First-principles data

At the r²SCAN with HSE06 band edges level, an interstitial Au atom (Au_{i}) in tetragonal lead titanium oxide (remark: a lower state may be missing) shows a zero-phonon line energy E_ZPL for capture of an electron by the defect with charge +3 of 1.59 eV.